First-principles data

According to r2SCAN, Mg4ScNb3N8 [R-3m] has a principal component of the electric field gradient at the scandium site of -0.19 ×10²¹ V/m², a Sc-site field-gradient asymmetry parameter of 0.00, an abs(CQ) for Sc of 1.02 MHz, a highest-frequency Sc NQR line of 0.218 MHz, a principal component of the electric field gradient at the niobium site of 2.95 ×10²¹ V/m² and a Nb-site field-gradient asymmetry parameter of 0.54. According to r2SCAN, TlBiCdF6 [P-31c] has an occupation n_6p per Bi atom of 1.0, an occupied Bi 6p band centre relative to the VBM of -4.12 eV, an occupation n_4d per Cd atom of 9.9, an occupied Cd 4d band centre relative to the VBM of -6.15 eV, an occupation n_2p per F atom of 5.7 and an occupied F 2p band centre relative to the VBM of -3.04 eV. According to r2SCAN, LaRhIn4 [Cmcm, orthorhombic] has a mean atoms-in-molecules (AIM) charge on La of 1.41 e, a mean atoms-in-molecules (AIM) charge on Rh of -1.12 e and a mean atoms-in-molecules (AIM) charge on In of -0.07 e. At the r2SCAN level, BaSrAl2Ge2 [P-3m1] shows an occupation n_5p per Ba atom of 6.0, a Ba 5p-band center vs. EF (occupied states) of -13.90 eV, an occupation n_3p per Al atom of 2.5, an Al 3p-band center vs. EF (occupied states) of -3.21 eV, an occupation n_4s per Ge atom of 1.3 and a Ge 4s-band center vs. EF (occupied states) of -9.27 eV. According to r2SCAN, CaAsO3 [P1] has an E_above_hull of 116 meV atom⁻¹, a cohesion energy of 4.88 eV atom⁻¹ and a crystallographic density Dx of 3.75 g/cm³. According to r²SCAN+rVV10, Ca2TeAt2 [P-3m1, trigonal] has an electron density-of-states effective mass of 1.4 m₀, a conduction-band effective DOS at 300 K of 4.3e+19 per cm³, an energy separation between the two lowest conduction bands of 1.37 eV, an effective mass of a hole (m*h) of 0.96 m₀, a density of states effective mass of holes of 1.4 m₀ and an effective DOS Nv (T = 300 K) of 4e+19 per cm³. At the r²SCAN+rVV10 shifted to the HSE06 gap level, Sr5P4 [Cmce] shows a na(589 nm) of 3.09, an index of refraction for b-polarized light (589 nm) of 3.14 and a nc(589 nm) of 3.22. According to r²SCAN+rVV10, La2PtSe [R-3m, rhombohedral] has an occupation n_4p per Se atom of 4.6 and a Se 4p-band center vs. EF (occupied states) of -3.76 eV. According to r2SCAN, Sc6PSe2S3 [C2/m, monoclinic] has a R(450 nm) of 12 %, a R(550 nm) of 27 %, a R(633 nm) of 50 % and a R(650 nm) of 53 %. According to r²SCAN+rVV10, (NH4)3(HSO4)(SO4) [C2] has an average Bader volume of N of 15.2 Å³, an average Bader volume of H of 2.4 Å³, an average Bader volume of S of 3.6 Å³ and an average Bader volume of O of 16.9 Å³. According to r²SCAN+U, Bi2CoTiO6 [R3, rhombohedral] has a magnetic moment of 0.00 Bohr magnetons per atom. At the r2SCAN level, CoNi [Pmmn, orthorhombic] shows a free-carrier plasma frequency of 6.20 eV, an rms band velocity at the Fermi level of 4.90 ×10⁵ m/s, an interconnect figure of merit ρλ of 9.26 ×10⁻¹⁶ Ω m², an ωp,min of 6.13 eV, a maximum plasma energy ħω_p of 6.28 eV and a ρ0λ along the best axis of 8.64 ×10⁻¹⁶ Ω m².